{"compound": "Ca2TiCrO6", "space_group": "P4/mmm", "method": "PET-OMat-S (machine-learned potential)", "cell volume per atom [Å^3/atom]": 11.4}
{"compound": "MnFe2PtNi12", "space_group": "R-3m", "method": "PBE", "density of electronic states g(E) within roughly 0.4 eV on either side of the Fermi level [states/eV per atom]": 1.047, "near-EF spin polarization [%]": -42.64, "largest local spin magnetic moment μ_spin [Bohr magnetons]": 3.026}